DFT results

RPBE+D3 run on trigonal CdCuO2 (P3m1, trigonal), +0.8% uniaxial deformation along [0001] finished: net magnetization = 0.17 μB per atom
DFT (LDA) run on β-Co, in the ferromagnetic phase finished: net magnetization = 1.54 μB per atom; vs observed: Co (fcc, Fm-3m): saturation moment per atom = 1.75 μB
PBE+U run on triclinic Ba5Co2SbO10 (P1, triclinic) finished: net magnetization = 0.28 μB per atom
DFT (r2SCAN) run on EuPbS2 (R-3m) finished: net magnetization = 1.75 μB per atom
DFT (PBE) run on trigonal Cs2MnNiI6 (P-3m1, trigonal), -2.4% uniaxial deformation along [1-100] finished: net magnetization = 0.30 μB per atom
DFT (LDA) run on Fe2CoNi3B6 (Amm2) finished: net magnetization = 0.14 μB per atom
DFT (PBE) run on cubic MgNiO2 (Fd-3m, cubic), cell parameters taken from FeNiO2 finished: net magnetization = 0.50 μB per atom
mBJ run on cubic Co3O4, at a pressure of 1.5 GPa finished: net magnetization = 1.11 μB per atom